{"compound": "hydroxylated β-Ga2O3(010) with surface densities of 5.8 nm⁻² terminal OH and 5.8 nm⁻² bridging OH", "system": "etch step *Ga + *OH + HI(g) → *Ga-I + H2O(g) (HI turning OH into H2O), 1.37 nm² cell", "method": "r²SCAN+rVV10", "length of the newly formed Ga–I bond in the product [Å]": 2.74}